Calculated properties

Crystal & Space group & Case & Theory & Remark & Electron work function [eV] \\
\hline
Pd5BiSe2 & I4/mmm & sheet, 2 layers & LDA & - & 4.94 \\
NpRh2Ge2 & I4/mmm & (100) surface, 6.1 Å film & LDA & - & 4.30 \\
Hf₄Se₅Te₃ & Pm & 2D form, layer count 2 & TM & - & 4.97 \\
Ti2Sn & P63/mmc & (10-10) surface, 4.1 Å film & PBEsol & - & 4.50 \\
NiAgSe3 & C2/m & (010) surface, 5.8 Å film & LDA & doubtful & 5.34 \\
TaCo₂NiSi₅ & - & thin film exposing the (11-20) face, approximately 8 Å thick, indexed in the ordered unit cell, with Pt on the outermost Co sites & r2SCAN & - & 4.70 \\
BaMg₂Ga₆(100) surface & Immm & slab thickness = 6.5 Å & AM05 & - & 3.24 \\
CoCuSn4 & P4/mmm & (101) surface, 7.2 Å film & HSE06 & doubtful: the cells may be in different spin or electronic states, so their differences needn't come from the stated change & 4.48 \\
TaPd₈(100) surface & I4/mmm & slab thickness = 16.5 Å & r2SCAN+SOC & - & 4.66 \\
IrAl₂(001) surface & Cmcm & slab thickness = 23.1 Å & r2SCAN & - & 4.20 \\
Sc2BiSbTe6 & - & Br substituting for Te (site 1 of 6) in a sheet, 1 in 12 & LAK & doubtful & 4.43 \\
BaIr2Sn2 & I4/mmm & (100) surface, 4.4 Å film & r2SCAN & - & 3.76 \\
Co2PtNi4 & Imm2 & (100) surface, 6.3 Å film & WC & - & 4.39 \\
Sc₂TeS(11-20) surface & P6₃/mmc & slab thickness = 3.8 Å & r2SCAN & - & 3.77 \\
WSnS₄ & Cm & 2D form, layer count 4 & LDA & doubtful & 6.09 \\
YScSe₂(11-20) surface & R3m & slab thickness = 9.6 Å & PBEsol & - & 3.22 \\
Au₅Ag₂Al(100) surface & Pbam & slab thickness = 8.4 Å & MGGAC & - & 4.58 \\
IrRhZn₄Si₂ & - & thin film exposing the (11-20) face, thickness ≈ 8 Å, Co substituted for the outermost Ir & PBEsol & - & 4.86 \\
ScRhCoIn(110) surface & F-43m & slab thickness = 6.6 Å & r2SCAN & - & 4.15 \\
TaMn(110) surface & Pm-3m & slab thickness = 12.8 Å & optB88-vdW & - & 4.44 \\
Ti₃Ir₂In₃(10-10) surface & P-62m & slab thickness = 12.6 Å & HSE06 & - & 4.21 \\
TaNb₁₀(100) surface & C2/m & slab thickness = 16.2 Å & PBEsol & - & 4.04 \\
Rh₂Pt(0001) surface & P-3m1 & slab thickness = 19.9 Å & optB86b-vdW & - & 5.47 \\
TaPt2 & Immm & (010) surface, 9.8 Å film & r2SCAN & - & 4.78 \\